Computed values

## Ac2MgIr (space group #225)
r²SCAN+rVV10 results
formation energy from the elements: -0.19 eV/atom

## TlNdSe2 (space group R-3m)
r²SCAN results
formation energy from the elements: -1.60 eV/atom

## Ca3FeAlSi3O12 (space group #206)
r²SCAN+U results
formation energy from the elements: -3.18 eV/atom

## Rh3Ir (space group #194)
r²SCAN results
formation energy from the elements: 0.04 eV/atom

## V2O5 (space group #85)
HSEsol results
formation energy from the elements: -2.39 eV/atom
experimental value: V2O5 (Pmmn): formation enthalpy -1558 kJ/mol (298 K)

## K2PbSnBr2Cl4 (space group #14)
r²SCAN+rVV10 results
formation energy from the elements: -1.59 eV/atom

## Bi7AlGeSi7O28 (space group P1)
B3LYP results
formation energy from the elements: -2.20 eV/atom

## PbY2O2 (space group #139)
r²SCAN results
formation energy from the elements: -2.80 eV/atom

## Ta5Mo2C5 (space group #139)
r²SCAN results
formation energy from the elements: -0.59 eV/atom

## GeSiTe2 (space group R3m)
r²SCAN results
formation energy from the elements: 0.12 eV/atom

## Co7Zn2 (space group #12)
r²SCAN results
formation energy from the elements: 0.04 eV/atom

## SrSi4O9 (space group Ama2)
r²SCAN results
formation energy from the elements: -3.06 eV/atom